Computed values

- Li2AcAlTe3S [Cm]: PBEsol εs 16.3
- K2NaLuF6 [I4/m]: PBEsol εs 11.5
- Rb2PtSe2 [Immm]: r2SCAN εs 8.5
- RaP2O6 [P-31m]: r2SCAN+D3(BJ) εs 9.8
- GaAsO3 [R3m]: LDA εs 9.9
- ScCuS2 [P-42_1m]: r2SCAN+D3(BJ) (remark: doubtful) εs 20.8
- wolframite-type InVO4, +0.75% (100) biaxial strain: r2SCAN εs 29.7
- alpha-B [R-3m], -1.2% biaxial strain in the (0001) plane: PBEsol εs 9.7 [experiment: unstrained B (phase not stated): static permittivity 13 (at 0.5 MHz)]
- Ba2HgO2Br2 [C2/m]: r2SCAN εs 9.7
- CsRbAg2S2 [P4mm]: PBEsol+D4 (remark: doubtful) εs 13.5
- BeZn4S4Se [Imm2]: PBEsol εs 9.1
- Al2WO6 [P-31m], -3.6% biaxial strain in the (0001) plane, other dimensions held: PBEsol εs 18.3